Computed values

Sc2Hf4GeSe12 (C2/m) was studied in DFT-r2SCAN, where its shear modulus equals 25 GPa and its Young's modulus equals 60 GPa.
monoclinic AgCd3InTeSe4 (Cm) was studied in r2SCAN+rVV10, where its net moment equals 0.00 μB per atom.
Within DFT-r2SCAN, tetragonal Pt6SnBi (P4mm) is found to have an energy of formation of -0.21 eV per atom.
rhombohedral AlVO3(0001) surface (R-3) was studied in DFT-r2SCAN, where its surface energy equals 1.71 J/m².
Within r2SCAN+U+rVV10, tetragonal Co3Mn4O14 (P4_2/mnm) is found to have an energy of formation of -1.41 eV per atom.
Within DFT-r2SCAN, Ta7MoSi16 (P222) is found to have a density of 8.69 g/cm³, an energy above competing phases of 46 meV/atom and a states at Fermi level of 0.24 per eV per atom.
monoclinic Hg13Se2 (C2/m) was studied in DFT-r2SCAN, where its net moment equals 0.00 μB per atom.
monoclinic LiCaYMg3N4 (Pc) was studied in r2SCAN+rVV10, where its bulk modulus equals 120 GPa.